First-principles data

Si–Si bond scission in SiHF2-SiH3 (Si cluster model) by aqueous F⁻ in the presence of NH4⁺ (3 extra explicit H2O, [preassociated etchant] = 1 M, associative mechanism) was studied in LC-ωPBE-D3(BJ)/SMD//B3LYP-D4 (remark: this method missed its lab check; in ωB97M-V/SMD it lies below a neighboring minimum, so is no barrier from that side), where its Gibbs energy of the third transition state relative to the separated reactants (2 H transfers, 25 °C) equals 47.9 kJ/mol.
Within r²SCAN-D4/SMD//B3LYP-D4, the breaking of the Si-Si bond by HF in aqueous solution (SiGe modeled as the cluster Si(OH)3-Si(SiH3)2GeH3) (with 3 extra explicit water molecules and 1 M etchant, via an associative route) (remark: this method missed its lab check; in ωB97M-V/SMD it lies below a neighboring minimum, so is no barrier from that side) is found to have a Gibbs energy of the third transition state relative to the separated reactants (H transfer, 25 °C) of 11.4 kJ/mol.